Calculated properties

formula  case  theory  remark  Pt 4f7/2 core-electron binding energy (CEBE) from EF on a scale anchored to one measured line [eV]  Pt 4f7/2 chemical shift referenced to the substrate's own Pt 4f7/2 line [eV]  ΔBE_initial(Pt 4f7/2) vs. substrate peak [eV]  Pt 4f7/2 final-state shift vs. the substrate line [eV]
clean Pt(111) surface  surface Pt atom (bonded to 9 Pt, and to Mo of the adsorbate; level with the adsorbate-free surface's top heavy atom) beside the adsorbed product of the step MoO2Cl2 → MoOCl2* + O*, areal coverage of 0.94 per square nanometer  r2SCAN ΔSCF on r2SCAN+rVV10 geometries  its lab check passed, but had no case like this; the program warned about the relaxation's electronic state; the product may have lower forms  70.84  -0.22  -0.43  0.21